First-principles data

a-HfO$_{2}$ slab with 6.7 surface OH per nm², reaction Hf(NMe2)4 → HfC8H24N4(H)* (in which the surface's O-H bond parts, with what it took from the surface in brackets; Hf(NMe2)4 = tetrakis(dimethylamido)hafnium) at a full inhibitor layer of (diethylamino)trimethylsilane (bound by SiMe3(NEt2) + H* → SiC3H9* + C4H11N; 2.5 per nm²), surface cell area 1.19 nm², p = 10 Pa; transition-state theory on HSE06-D3(BJ)//r²SCAN+rVV10 (remark: not checked against measurements; one patch of a glass that a learned potential made; with estimated vibrations); Arrhenius activation energy of the reaction from the adsorbed state (250 °C): 0.38 eV; log10 of the rate constant of the reaction from the adsorbed state in s⁻¹ (250 °C): 7.4; log10 of the forward rate per site in s⁻¹, ignoring the reverse reaction (250 °C): -1.5
cubic Y$_{2}$O$_{3}$ (Ia$\bar{3}$), Ge on the Y site, charge state -1, at the Y site with 6 O neighbors at 2.28 Å; r2SCAN (remark: such values missed their lab check, which had only other elements); initial-state Y 3d binding-energy shift from the perfect crystal (mean over 2 atoms 4.2 Å from the defect's centre): -0.44 eV
thermal ALD of Mo on Mo(321) from MoF6, then Si2H6, doses: 10 Pa for 2 s then 100 Pa for 10 s, with 5 s purges; a mean-field microkinetic model on r²SCAN+rVV10//rev-vdW-DF2 (worse than guessing on published processes) (remark: this model missed its lab check; every site acts as a step edge in the model; some by-products' volatility is assumed; near this end, the outcome rests on a by-product's vapour pressure, which is very unsure); lowest temperature of the ALD window (scanned from 50 to 400 °C): 75 °C
the reaction SiH3* → SiH2* + H* on Ru(0001); r²SCAN+rVV10//rev-vdW-DF2 (remark: not checked against measurements); reaction energy (each species adsorbed separately): -0.13 eV